DFT results

Calculations on a neutral Au-on-Br antisite (site 2 of 2) in Cs4AuBr3 (Cmmm) (32-atom cell, from the pure elements) with r²SCAN yield a defect formation energy of 3.63 eV.
With r2SCAN+SOC, we obtain for a neutral vacant Au site in Pd2AuIn (P4/mmm) (32-atom cell, μi = μi(pure element)) (remark: doubtful: it includes the strain energy of another functional's geometry) a defect formation energy of 1.33 eV.
Calculations on Zn2Si2P3Sb (C2) with HSE yield an average distance from Si to its 4 nearest neighbors of 2.337 Å.
With r2SCAN+D3(BJ), we obtain for a sheet of TiPtSe4 (C2/m) (1 layer) a cleaving energy of 0.43 J m⁻².
With GGA-PBEsol, we obtain for NaRaIrH6 (F-43m) a lowest optical phonon frequency at Γ (imaginary shown as negative) of 89.76 cm^-1.
Calculations on the (101) surface of MnPt4Ni5 (P4/m) (9.2 Å film) with r²SCAN (remark: doubtful: the result may have an error that comes from the set-up or the analysis) yield a maximum spin magnetic moment on a single atom of 3.990 Bohr magnetons.
With r2SCAN+rVV10, we obtain for a neutral W-on-Te antisite (site 1 of 3) in NbW3S5Te3 (P3m1) (36-site supercell) a mean outward NN displacement Δr around the defect of -0.287 Å and a max. displacement of host atoms of 0.290 Å.
With r²SCAN, we obtain for a neutral vacant In site in Mg6In2N (Fm-3m) (72-atom cell, μi = μi(pure element)) a defect formation energy of 0.89 eV.